- Co2NiRu5Ge2Si6 (P1): PBEsol E<sub>form</sub> -0.6 eV atom⁻¹
- VRu3 (P63/mmc): BLYP (remark: doubtful: it includes the strain energy of another functional's geometry) E<sub>form</sub> -0.1 eV atom⁻¹
- BiAgOSe (#129): PBEsol elastic stiffness constant C<sub>13</sub> 57.85 GPa, elastic stiffness constant C<sub>33</sub> 100.5 GPa, elastic stiffness constant C<sub>44</sub> 36.04 GPa, Hill-averaged Poisson ratio 0.306, polycrystalline longitudinal elastic wave velocity v<sub>l</sub> 3.793 km s⁻¹, isotropic aggregate V<sub>S</sub> 2.004 km s⁻¹
- Pt<sub>3</sub>Ir(100) surface (#129), 6.9 Å thick layer: PBEsol density of electronic states g(E) within roughly 0.2 eV on either side of the Fermi level 1.631 states/eV per atom
- MnMoNbTa(110) surface (#216), 6.6 Å thick layer: HSE06 magnetic moment 0.6 μB per atom
- Sn<sub>12</sub>Sr<sub>3</sub>PSe<sub>14</sub> (#5): HSE06 calculated largest spacing between adjacent energy levels near the Fermi level 0.459 eV, calculated E<sub>gap</sub> (HOMO-LUMO) 0.000 eV
- Pt<sub>4</sub>SSe<sub>5</sub>Te<sub>2</sub> (#1), neutral antisite platinum on the tellurium sublattice (site 1 of 2), supercell size: 24 atoms: rVV10 density of electronic states g(E) within roughly 0.4 eV on either side of the Fermi level 0.297 states/eV per atom
- Al3N2P (Cm), neutral N vacancy (site 1 of 4), 36-atom cell: PBEsol calculated E<sub>gap</sub> (HOMO-LUMO) 0.000 eV
- Nb<sub>2</sub>Hf<sub>2</sub>CN<sub>3</sub> (#10): r²SCAN E<sub>form</sub> -1.3 eV atom⁻¹
- Al<sub>4</sub>InP<sub>5</sub> (#82): PBEsol isotropic aggregate V<sub>S</sub> 3.812 km s⁻¹, Debye characteristic temperature from elastic data 456.0 K
- PbBrI(010) surface (#62), 11.2 Å thick layer: PET-MAD-S 1.6+D3(BJ) (machine-learned potential) surface energy per unit area 0.3 J/m2
- La<sub>2</sub>Sr(110) surface (#139), 7.9 Å thick layer: r²SCAN+SOC calculated VBM–CBM gap 0.0 eV
- AuPdPt<sub>4</sub> (#123): r²SCAN E<sub>form</sub> 0.0 eV atom⁻¹
- Zr2Ni4InGa (P-3m1): MACE-MPA-0 (machine-learned potential) elastic stiffness constant C<sub>44</sub> 60.59 GPa, Hill-averaged Poisson ratio 0.313, polycrystalline longitudinal elastic wave velocity v<sub>l</sub> 5.352 km s⁻¹, isotropic aggregate V<sub>S</sub> 2.791 km s⁻¹, Debye characteristic temperature from elastic data 372.8 K
- Mo<sub>2</sub>Ta<sub>2</sub>CN(10-10) surface (#164), 13.4 Å thick layer: r²SCAN surface energy per unit area 3.1 J/m2
- Cu<sub>4</sub>AgCa (#216): HSEsol density of electronic states g(E) within roughly 0.4 eV on either side of the Fermi level 0.323 states/eV per atom
- Mn<sub>3</sub>N(11-20) surface (#187), 7.7 Å thick layer: r²SCAN (remark: doubtful) density of electronic states g(E) within roughly 0.2 eV on either side of the Fermi level 0.401 states/eV per atom, spin polarisation near the Fermi level 50.96 %, largest local magnetic moment (spin contribution) 4.186 μ_B
- FeN<sub>2</sub> (#58): HSE06 largest local magnetic moment (spin contribution) 0.004 μ_B
- ZnTi<sub>4</sub>GeC<sub>2</sub>(11-20) surface (#187), 6.1 Å thick layer: r²SCAN density of electronic states g(E) within roughly 0.2 eV on either side of the Fermi level 0.676 states/eV per atom
- In<sub>5</sub>NAs<sub>3</sub>Sb(11-20) surface (#160), 4.2 Å thick layer: HSE06 calculated direct gap E<sub>g</sub>,dir 2.113 eV
- Au<sub>3</sub>InSr<sub>4</sub>N<sub>4</sub> (#107): SevenNet-0 (machine-learned potential) average volume per atom 20 Å³/atom
- ZnFe<sub>14</sub>Ge (#65), neutral iron vacancy (site 6 of 6), supercell size: 32 atoms: r²SCAN density of electronic states g(E) within roughly 0.4 eV on either side of the Fermi level 0.630 states/eV per atom, spin polarisation near the Fermi level -48.43 %, total spin moment per cell 71.27 μ_B, largest local magnetic moment (spin contribution) 2.895 μ_B
- OsK<sub>2</sub>CsO<sub>4</sub>(100) surface (#119), 9.6 Å thick layer: r²SCAN largest local magnetic moment (spin contribution) 0.576 μ_B
- Zn<sub>8</sub>Ni<sub>4</sub>Y (#12), cobalt substitutional on nickel, 1-in-8 replacement: HSE06 substitution energy E<sub>sub</sub> 1.3 eV